formula  space group  system  theory  Sn Mössbauer isomer shift with respect to CaSnO₃ or SnO₂ [mm/s]  quadrupole splitting ΔEQ of Sn [mm/s]  principal component of the electric field gradient at the tin site [×10²¹ V/m²]  ηQ(Sn)
NaTlSnBr₆  No. 163  119Sn Mössbauer spectrum  r²SCAN+rVV10  1.08  0.02  -0.20  0.00
Ca₂CuIn₆Sn₂  No. 123  119Sn Mössbauer spectrum  r²SCAN  2.45  -1.50  18.1  0.00
In5Ga4Sn2  C2/m  119Sn Mössbauer spectrum  r²SCAN  2.62  0.48  -5.74  0.33
Sc4SnGeC2  P-6m2  119Sn Mössbauer spectrum  r²SCAN  2.24  3.15  -37.9  0.00